First-principles data

| Compound | Symmetry | Theory | ΔE_f [eV atom⁻¹] |
|---|---|---|---|
| MoPAs | Cmc2_1 | PBEsol | -0.5 |